Task: estimate the r2SCAN meta-GGA result for monoclinic SnPbGe₇Si (space group #8).
Answer: density of states within about 0.4 eV of the Fermi level 0.060 states/eV per atom, highest zone-centre vibration of the computed cell 374.9 cm⁻¹ and energy of mixing from Sn2Ge7Si and Pb2Ge7Si in the Cm structure 1.575 meV/atom

Task: estimate the PET-OMat-S (machine-learned potential) result for LuScB2O6 (space group R-3) (+0.5% uniaxial strain along [0001]).
Answer: lowest optical phonon at the zone centre (negative if imaginary) 135.1 cm⁻¹

Q: What does DFT (PBEsol) give for tetragonal EuAgSn₃ intermetallic (space group #107)?
A: The formation energy is -0.35 eV per atom.

Q: What does revTPSS give for orthorhombic In₃BP₃As (space group #38) (remark: doubtful: it includes the strain energy of another functional's geometry)?
A: The formation energy is 0.05 eV per atom.

Q: What does DFT (PBEsol) give for B2 MgTl?
A: The density is 8.016 g/cm³, the mean distance to the nearest neighbour is 3.134 Å, the lattice constant a is 3.618 Å and the mean distance from the Mg site to its 8 nearest neighbours is 3.134 Å.
As measured, MgTl (Pm-3m) has a = 3.628 Å (CsCl type).

Q: What does MS2 give for orthorhombic HfTi₂Fe₃Al₆ intermetallic (space group #44) (on the lattice of HfTi2Ru3Al6)?
A: The calculated band gap is 0.39 eV.

Task: estimate the HSE06+D3 result for orthorhombic CH₃Cl (space group #36) (remark: without LO-TO splitting).
Answer: highest zone-center phonon 3192 cm⁻¹

Q: What does HISS give for cubic magnesium gallium nitride (Mg₃GaN) (space group #221)?
A: The calculated band gap is 0.00 eV.

Q: What does DFT (PBEsol) give for IrRhZn4Si2 (space group P-6m2)?
A: The density of states within about 0.2 eV of the Fermi level is 0.180 states/eV per atom, the shear modulus (Hill average) is 68.27 GPa, the Young's modulus (Hill average) is 179.4 GPa, the elastic constant C11 is 299.0 GPa, the elastic constant C12 is 178.4 GPa and the elastic constant C13 is 63.54 GPa.

Q: What does DFT (PBEsol) give for tetragonal silver titanium telluride (Ag₄TiTe₄) (space group #121) (-1.5% biaxial strain in the (110) plane)?
A: The calculated smallest direct gap is 1.172 eV.

Task: estimate the DFT-LDA result for MgPtSi (space group P4/nmm) (remark: without LO-TO splitting).
Answer: highest zone-center phonon 367 cm⁻¹

Task: estimate the HSE12+SOC result for cubic HgAl₂ intermetallic (space group #225) (remark: without LO-TO splitting).
Answer: highest zone-center phonon 237 cm⁻¹